Calculated properties

## bare CoSi2(111), ending in a Si-Co-Si trilayer, ordered monolayer of the thiol C4H10S (R-SH → RS* + ½ H2, R = butyl), 3.28 molecules per nm², 2 per cell
BEEF-vdW on rev-vdW-DF2 geometries results
remark: not checked against measurements
energy change per molecule on reaction of the gas with the uncoated surface (negative if energy is released): -1.35 eV
work function of the bare surface: 5.37 eV